Simulation summary

1. C8H5BrO4 in P-1: r2SCAN+rVV10 number of 4p electrons per bromine atom in filled states 5.0, VBM-referenced center of mass of the occupied Br 4p partial DOS -1.64 eV
2. C6H6N4O in P2_1/c: r2SCAN+rVV10 O-site V_zz -14.4 ×10²¹ V/m², electric field gradient asymmetry η at the oxygen nucleus 0.26, modulus of the oxygen nuclear quadrupole coupling e²Qq/h 8.91 MHz, highest nuclear quadrupole resonance frequency of oxygen 2.64 MHz
3. TlSeS in C2: r2SCAN+rVV10 Tl-site V_zz 6.39 ×10²¹ V/m², electric field gradient asymmetry η at the thallium nucleus 0.90, Se-site V_zz 60.3 ×10²¹ V/m², electric field gradient asymmetry η at the selenium nucleus 0.10, S-site V_zz -21.5 ×10²¹ V/m², electric field gradient asymmetry η at the sulfur nucleus 0.74
4. LaIrPdGe2 in I-4m2: DFT-r2SCAN distance between the nearest iridium and germanium atoms 2.50 angstrom, distance between the nearest palladium and germanium atoms 2.50 angstrom, distance between the nearest lanthanum and germanium atoms 3.31 angstrom
5. Y3MgAgAu2In2 in Amm2: DFT-r2SCAN (remark: metallic, and in good metals electrons carry most of the heat) bulk-to-shear modulus ratio 2.14, v_l 4.03 km s⁻¹, transverse sound velocity 2.16 km s⁻¹, average speed of sound 2.41 km s⁻¹, Debye temp. 253 K, theoretical minimum κ_L 0.58 W/m·K
6. Sc6SiTe3Se2 in C2/m: DFT-r2SCAN number of 5p electrons per tellurium atom in filled states 4.7, centre of gravity of the occupied Te 5p states with respect to the Fermi energy -4.04 eV, number of 4p electrons per selenium atom in filled states 4.8, centre of gravity of the occupied Se 4p states with respect to the Fermi energy -5.03 eV
7. CrMn3Ir12 in P4/mmm: DFT-r2SCAN N(E_F) 0.82 per eV per atom
8. Mg3Ag2Al in Fd-3m: DFT-r2SCAN free-carrier plasma frequency 3.20 eV, root-mean-square Fermi velocity 5.75 ×10⁵ m/s, interconnect figure of merit ρλ 31.2 ×10⁻¹⁶ Ω m²
9. Cs4IrO4 in C2/m: r2SCAN shifted to the HSE06 gap RI at 589 nm (vibration direction 31° from a) 1.86, b-axis refractive index at 589 nm 2.11, principal refractive index at 589 nm (axis inclined 50° to c) 2.15
10. Y3Ru3Ga8 in Immm: DFT-r2SCAN R(450 nm) 47 %, R(550 nm) 48 %, R(633 nm) 52 %, R(650 nm) 53 %
11. Co5O8 in C2: r2SCAN+U effective electron mass in the b direction 2.5 m_0, electron effective mass m_e* along the a direction 2.8 m_0, effective electron mass along c* 15 m_0
12. LaNbSn in P4/nmm: DFT-r2SCAN number of 5s electrons per tin atom in filled states 1.3, centre of gravity of the occupied Sn 5s states with respect to the Fermi energy -7.33 eV, number of 5p electrons per tin atom in filled states 2.9, centre of gravity of the occupied Sn 5p states with respect to the Fermi energy -2.03 eV
13. SmCu2In in Fm-3m: DFT-r2SCAN distance between the nearest copper and indium atoms 2.89 angstrom, distance between the nearest samarium and copper atoms 2.89 angstrom
14. La3Ru2Sn7 in Cmmm: DFT-r2SCAN Ru-site V_zz -2.29 ×10²¹ V/m², electric field gradient asymmetry η at the ruthenium nucleus 0.17, modulus of the ruthenium nuclear quadrupole coupling e²Qq/h 25.5 MHz, highest nuclear quadrupole resonance frequency of ruthenium 7.59 MHz
15. Ca2Pd5Bi3 in Cmc2_1: DFT-r2SCAN free-carrier plasma frequency 2.62 eV, root-mean-square Fermi velocity 4.00 ×10⁵ m/s, interconnect figure of merit ρλ 30.4 ×10⁻¹⁶ Ω m², lowest Drude plasma frequency 1.39 eV, maximum plasma frequency 3.68 eV, resistivity–mean free path product along the best axis 16.2 ×10⁻¹⁶ Ω m²
16. IrGaB in Cmcm: DFT-r2SCAN NN B–B separation 2.03 angstrom, distance between the nearest iridium and boron atoms 2.14 angstrom, distance between the nearest iridium and gallium atoms 2.73 angstrom
17. Mg13Mn in C2/m: DFT-r2SCAN (remark: metallic, and in good metals electrons carry most of the heat) bulk-to-shear modulus ratio 1.97, v_l 5.78 km s⁻¹, transverse sound velocity 3.18 km s⁻¹, average speed of sound 3.54 km s⁻¹, Debye temp. 376 K, theoretical minimum κ_L 0.86 W/m·K
18. CaMg5Au2 in Immm: DFT-r2SCAN distance between the nearest magnesium and gold atoms 2.71 angstrom, distance between the nearest calcium and gold atoms 3.22 angstrom
19. CsNaB2Cl8 in P-3: r2SCAN+rVV10 shifted to the HSE06 gap refractive index at 589 nm (E ⊥ c) 1.71, n_c(589 nm) 1.70
20. Sc3Cu2Ag3 in P-62m: DFT-r2SCAN energy width ΔE of the hyperbolic window 0.00 eV, mean imaginary part of the interband dielectric function from 800 to 2500 nm 41
21. TlIBr5 in P-1: r2SCAN+rVV10 ⟨q_Bader⟩(Tl) 1.09 e, ⟨q_Bader⟩(I) 0.55 e, ⟨q_Bader⟩(Br) -0.33 e
22. Nb5Si2P in I4/mcm: DFT-r2SCAN interband contribution to ε_2 at 3 eV 16, interband contribution to ε_2 at 5 eV 12
23. Mg3Zr in P4/nmm: DFT-r2SCAN ρλ along the worst axis 23.7 ×10⁻¹⁶ Ω m²
24. HfZrTiPd4As4 in Pm: DFT-r2SCAN D(E_F) with spin-orbit interaction 0.10 per eV per atom
25. Ag2MnAsSe4 in I-4: r2SCAN+rVV10 ρλ along the worst axis 412 ×10⁻¹⁶ Ω m², current spin polarisation P 80 %
26. BaVO3 in C222_1: r2SCAN+U average electron effective mass 4.10 m_0
27. Sr2Au15Sn2 in R-3m: DFT-r2SCAN computed energy gap including spin-orbit interaction 0.00 eV
28. Sr2LaWO6 in C2/m: r2SCAN+U average electron effective mass 1.20 m_0
29. Sr11LaFe6Mo6O36 in P1: r2SCAN+U elastic modulus c11 247 GPa, elastic modulus c12 109 GPa, elastic modulus c13 139 GPa, elastic modulus c22 286 GPa, elastic modulus c23 114 GPa, elastic modulus c33 240 GPa
30. Ni2GeP in Pnma: DFT-r2SCAN Bader volume averaged over Ni sites 11.0 Å³, Bader volume averaged over Ge sites 15.9 Å³, Bader volume averaged over P sites 14.1 Å³
31. TiTa3Ge2C2 in P3m1: DFT-r2SCAN distance between the nearest titanium and carbon atoms 2.16 angstrom, distance between the nearest tantalum and carbon atoms 2.19 angstrom, distance between the nearest tantalum and germanium atoms 2.70 angstrom, distance between the nearest titanium and germanium atoms 2.70 angstrom
32. LaIrSi3 in I4mm: DFT-r2SCAN free-carrier plasma frequency 4.02 eV, root-mean-square Fermi velocity 6.03 ×10⁵ m/s, interconnect figure of merit ρλ 19.2 ×10⁻¹⁶ Ω m², lowest Drude plasma frequency 4.00 eV, maximum plasma frequency 4.08 eV, resistivity–mean free path product along the best axis 17.8 ×10⁻¹⁶ Ω m²